Computed values

| compound | symmetry | case | functional | remark | result |
|---|---|---|---|---|---|
| MgZr3As | Pm-3m | - | MACE-MPA-0 (machine-learned potential) | - | ΔH_f 0.0 eV per atom |
| ScCoC | #131 | spin polarization neglected | r²SCAN-L | doubtful: it includes the strain energy of another functional's geometry | E − E(FM start) 105.9 meV per Co atom |
| MgZnC | #216 | - | hybrid DFT (HSE06) | - | a-axis length 5.261 Å; crystallographic density D_x 4.638 g/cm³; average distance from each atom to its closest neighbor 2.278 Å |
| Ti2Co | I4/mcm | - | RPA@r²SCAN | - | ΔH_f -0.2 eV per atom |
| Pb4Cd2Te5Se | #12 | (001) plane strained biaxially by -1% | DFT-PBEsol | - | theoretical electronic band gap 0.0 eV |
| Pb2ZnTe3 | #71 | - | r²SCAN+rVV10 | - | ΔH_f -0.4 eV per atom |
| HgZn4SeTe4 | #8 | P = 6 GPa | Stillinger-Weber (force field) | - | atomic volume 26 Å3/atom |
| ZrPtS4 | #10 | uniaxial ε_[001] = +1%, ε_⊥ = 0 | GW (G0W0@HSE06) | - | theoretical electronic band gap 1.8 eV |
| BiPOS2 | #129 | P = 2 GPa | r²SCAN+D3(BJ) | - | a-axis length 3.701 Å; unit cell dimension c 12.79 Å; crystallographic density D_x 6.068 g/cm³; average distance from each atom to its closest neighbor 2.263 Å; minimum first-shell distance around S 2.063 Å; largest S–ligand distance in the first coordination shell 2.625 Å |
| VFeGaC | #164 | - | DFT (LDA) | - | density of states within about 0.2 eV of the Fermi energy 0.604 states/eV per atom; spin polarization near E_F -50.05 %; largest single-site spin moment (m_max) 1.184 μB |
| MnCoHfSi2 | #119 | - | DFT-PBEsol | - | single-crystal elastic constant C33 294.4 GPa; single-crystal elastic constant C44 98.98 GPa; Hill-averaged Poisson ratio 0.312; longitudinal sound velocity v_l (polycrystalline) 6.012 km s⁻¹; polycrystalline shear wave velocity 3.141 km s⁻¹; θ_D from elastic constants 440.7 K |
| CO2 | #136 | - | PBEsol+D3(BJ) | doubtful | orientationally averaged effective hole mass (harmonic average) 3.605 m_0 |
| hexagonal close-packed Al | - | - | HSEsol | - | density of states within about 0.2 eV of the Fermi energy 0.358 states/eV per atom; Fermi velocity averaged over the Fermi surface 16.85 10⁵ m/s |
| Ta2MoWS8 | #25 | - | r²SCAN-L | doubtful: it includes the strain energy of another functional's geometry | ΔH_f -1.1 eV per atom |
| TiMo5Ir2 | #115 | - | hybrid DFT (HSE06) | doubtful: it includes the strain energy of another functional's geometry | ΔH_f -0.2 eV per atom |
| Nb5Ga2C3 | #166 | - | DFT (r2SCAN) | - | density of states within about 0.2 eV of the Fermi energy 0.315 states/eV per atom |
| C22H12N2O2S | P-1 | - | DSH | - | theoretical lowest direct band-gap energy E_dir 2.325 eV |
| AlB4As5 | #44 | - | SCAN | - | theoretical lowest direct band-gap energy E_dir 0.843 eV |
| Mg2ZnBN3 | P63/mmc | -2.25% biaxial strain in the (0001) plane | DFT (r2SCAN) | - | atomic volume 12 Å3/atom |
| Ca3In2O6 | #139 | P = 12 GPa | PET-MAD-S 1.6 (machine-learned potential) | - | atomic volume 13 Å3/atom |
| Ni2Cu7Sn3 | #44 | - | r²SCAN+rVV10 | - | atomic volume 13 Å3/atom |
| YRu4Si6 | #121 | uniaxially strained by -1.5% along [110] | MACE-MPA-0 (machine-learned potential) | - | strain energy E_s 1.008 meV atom⁻¹; stress along the uniaxial loading direction (positive for tension) -1.298 GPa |
| Ca2MgTl4Al2 | #1 | - | DFT-PBEsol | - | crystallographic density D_x 7.285 g/cm³; average distance from each atom to its closest neighbor 2.925 Å |
| Ba3SrMg4 | #123 | - | DFT (r2SCAN) | - | ΔH_f 0.0 eV per atom |